DFT results

diamond cubic Si (Fd-3m), Zn on Si's site next to interstitial Ni, charge 0, spin 1, about C3v symmetry, nucleus: Si with 4 Si at 2.34 to 2.37 Å and 1 Ni at 2.59 Å, 2.59 Å from the atom with the most spin, mean of 3 alike
functional: HSE06
remark: the ground state is unsure; the isotropic part lacks core polarization
principal ²⁹Si hyperfine value (smallest in size): 3.21 MHz
principal ²⁹Si hyperfine value (middle in size): 3.31 MHz
principal ²⁹Si hyperfine value (largest in size): 5.84 MHz

4H-silicon carbide (P63mc, No. 186), vanadium at the Si position, 4H polytype, charge -1, spin 1, on the quasi-cubic site of Si, about C3v symmetry, nucleus: Si with 4 C at 1.85 to 1.91 Å, 3.14 Å from the atom with the most spin, mean of 3 alike
functional: HSE06
remark: the isotropic part lacks core polarization
principal ²⁹Si hyperfine value (smallest in size): -13.2 MHz
principal ²⁹Si hyperfine value (middle in size): -13.4 MHz
principal ²⁹Si hyperfine value (largest in size): -15.8 MHz

hafnon (hafnium silicate), Mn_Hf defect, charge +1, spin 2, about Cs symmetry, nucleus: Si with 4 O at 1.59 to 1.64 Å, 2.64 Å from the atom with the most spin
functional: HSE06
remark: the ground state is unsure; the isotropic part lacks core polarization
principal ²⁹Si hyperfine value (smallest in size): -3.28 MHz
principal ²⁹Si hyperfine value (middle in size): -3.67 MHz
principal ²⁹Si hyperfine value (largest in size): -5.94 MHz

β-silicon nitride, Ir_Si defect, charge 0, spin 1/2, about Cs symmetry, nucleus: Si with 4 N at 1.69 to 1.74 Å, 3.13 Å from the atom with the most spin, mean of 2 alike
functional: HSE06
remark: the isotropic part lacks core polarization
principal ²⁹Si hyperfine value (smallest in size): -24.3 MHz
principal ²⁹Si hyperfine value (middle in size): -24.7 MHz
principal ²⁹Si hyperfine value (largest in size): -30.2 MHz